DFT results

CaGe2PdRu in I-4m2, tetragonal by r²SCAN+rVV10+SOC -> average DOS within approximately ±0.4 eV of the Fermi level 0.370 states/eV per atom
A15 Nb3Sn in Pm-3n, cubic, Au on the Sn site (Au_Sn), substituted fraction x = 1/8 by r²SCAN+SOC -> average DOS within approximately ±0.4 eV of the Fermi level 1.064 states/eV per atom
GeSc5Te5 in C2/m, monoclinic by r²SCAN+SOC -> average DOS within approximately ±0.4 eV of the Fermi level 0.306 states/eV per atom
Cu2MgSe4Si(1 0 0) in I-42m, tetragonal, 5.7 Å thick by GAM (remark: doubtful: the cells may differ in a second way, such as a distortion that only some of them made, so their differences needn't come from the stated change) -> electron affinity (EA) 2.84 eV